| Formula | Space group | Case | Functional | Result |
|---|---|---|---|---|
| MgHg2ZnS4 | R3m | (11-20) surface, 10.1 Å film | AM05 | CBM depth below vacuum 4.1 eV |
| Y4Ag2InGa | R-3m | neutral Y vacancy (14-fold site), 32-atom cell | DFT (r2SCAN) | electronic DOS in a window of about ±0.4 eV centered on the Fermi energy 0.579 states/eV per atom |